Ti4SiAsN2 (space group P-6m2, #187) was studied in r²SCAN, where its mean Bader charge (Ti) equals 1.53 e, its mean Bader charge (Si) equals -1.15 e, its mean Bader charge (As) equals -1.21 e and its mean Bader charge (N) equals -1.89 e.
Within r²SCAN, Ti3RhN (space group Pm-3m) is found to have a plasma frequency of 4.32 eV, a rms Fermi velocity of 3.85 ×10⁵ m/s and a resistivity times mean free path of 10.8 ×10⁻¹⁶ Ω m².